| Formula | Symmetry | Method | Remark | Result |
|---|---|---|---|---|
| Na2AgAsTe4 | I-4 | r²SCAN | doubtful | directionally averaged hole effective mass (harmonic mean) 1.496 m0 |
| TiNbAlC | P63mc | rev-vdW-DF2 | doubtful: it includes the strain energy of another functional's geometry | E − E(P-6m2) 1.97 meV/atom |